First-principles data

| Crystal | Space group | Theory | Cell parameter a [Å] | Mass density [g cm⁻³] | Mean nearest-neighbour (NN) spacing [Å] | Shortest Rb nearest-neighbour distance [Å] | Distance from Rb to its farthest first-shell neighbor [Å] | experiment |
|---|---|---|---|---|---|---|---|---|
| Rb | Im-3m | DFT-PBEsol | 5.565 | 1.647 | 4.820 | 4.820 | 4.820 | a = 5.703 Å (A2, 293 K), density = 1.53 g/cm³ (bc cubic, 293 K) |